HfO₈Si₂Zr (space group I4̄m2, tetragonal), Ti(Si) center (site 1 of 2), substituted fraction x = 1/6 | HSE03 | computed widest gap in the density of states around E_F 5.713 eV | computed occupied-unoccupied gap 5.713 eV